According to r²SCAN, KNaLiAg3P2 (R3m, no. 160) (remark: doubtful) has a reflectance R at λ = 589 nm of 39.88 % and a 589 nm extinction coefficient of 1.519.